Simulation summary

otherwise clean Ge(001)-2×1, strained by −3.0% in its plane, reaction SiH2Cl* → SiH2* + Cl* (decomposition of an adsorbed fragment; the group's Cl moves to a surface Ge atom that is three or more bonds from its site, and its Si atom bonds to a surface Ge atom that is two bonds from its site) at the two atoms of one dimer (Ge-SiH2Cl and Ge-Cl), 2.41 nm² cell / r2SCAN+rVV10 (remark: other bonds change too; the reference surface relaxed to a lower form) / ΔE_ZPE of activation -0.03 eV